Calculated properties

Within HSEsol, a Ga-on-Al substitution (GaAl) (7-fold site) in orthorhombic Al<sub>3</sub>Cu<sub>2</sub>Sr (space group #63) (1 out of 12) is found to have an electronic density of states near the Fermi level (within about 0.4 eV) of 0.180 states/eV per atom.

A neutral Ba vacancy in Ba2TaAs3 (space group Cmcm) (24-atom cell) was studied in DFT (PBEsol), where its electronic density of states near the Fermi level (within about 0.4 eV) equals 0.230 states/eV per atom.

The neutral Te vacancy (VTe) (site 1 of 2) in tetragonal InLa<sub>4</sub>Te<sub>3</sub> (space group #139) (32-atom simulation cell) was studied in r2SCAN+D3(BJ), where its electronic density of states near the Fermi level (within about 0.4 eV) equals 0.533 states/eV per atom.

trigonal Co<sub>2</sub>RhLa<sub>6</sub> (space group #162) was studied in DFT (PBEsol), where its electronic density of states near the Fermi level (within about 0.4 eV) equals 0.978 states/eV per atom.

Within PBEsol+U, γ-AlTi (space group #123) is found to have an electronic density of states near the Fermi level (within about 0.4 eV) of 0.895 states/eV per atom.

rhombohedral Mn<sub>3</sub>CrS<sub>6</sub> (space group #148) was studied in DFT (r2SCAN), where its electronic density of states near the Fermi level (within about 0.4 eV) equals 0.384 states/eV per atom, its spin polarization P close to the Fermi level equals 95.35 % and its maximum atom-resolved spin moment equals 4.121 Bohr magnetons.

Within DFT (r2SCAN), the neutral Pd vacancy (VPd) (next to 10 Pd and 2 Pt) in tetragonal Pd<sub>8</sub>Pt (space group #139) (27-atom simulation cell) is found to have an electronic density of states near the Fermi level (within about 0.4 eV) of 1.629 states/eV per atom.

An In-on-Al substitution (InAl) in tetragonal AlCu<sub>4</sub>Y<sub>2</sub>Ge<sub>3</sub> (space group #115) (1 out of 4) was studied in DFT (PBEsol), where its electronic density of states near the Fermi level (within about 0.4 eV) equals 0.326 states/eV per atom.

Within DFT (r2SCAN), a Fe-on-In substitution (FeIn) (6-fold site) in trigonal In<sub>3</sub>Pt<sub>2</sub> (space group #164) (x_Fe = 16.7%) is found to have an electronic density of states near the Fermi level (within about 0.4 eV) of 0.376 states/eV per atom, a spin polarization P close to the Fermi level of -31.26 %, a total spin magnetic moment of the cell of 3.7 Bohr magnetons and a maximum atom-resolved spin moment of 3.490 Bohr magnetons.

Within hybrid DFT (HSE06), a neutral B interstitial in Ca3Pt6B2Si (space group C2/m) (36-atom cell) is found to have an electronic density of states near the Fermi level (within about 0.4 eV) of 0.263 states/eV per atom.

Within PBEsol+SOC, orthorhombic Fe<sub>2</sub>UCSi (space group #63) (remark: doubtful) is found to have an electronic density of states near the Fermi level (within about 0.4 eV) of 1.342 states/eV per atom, a maximum atom-resolved spin moment of 0.130 Bohr magnetons and a magnitude of the largest atomic orbital magnetic moment of 0.096 Bohr magnetons.

Within r2SCAN+rVV10, trigonal SnNbS<sub>2</sub>Se<sub>2</sub> (space group #164) is found to have an electronic density of states near the Fermi level (within about 0.4 eV) of 0.303 states/eV per atom.